HSE gives Ta2Ru in C2/m a DOS within ~0.2 eV of EF of 0.490 states/eV per atom.
GGA-PBEsol gives ZrFeSi in P4/nmm a DOS within ~0.2 eV of EF of 0.606 states/eV per atom, a G_Hill of 86.33 GPa, a polycrystalline Young's modulus (Hill) of 219.4 GPa, a C11 of 254.1 GPa, a C12 of 91.57 GPa and a C13 of 122.3 GPa.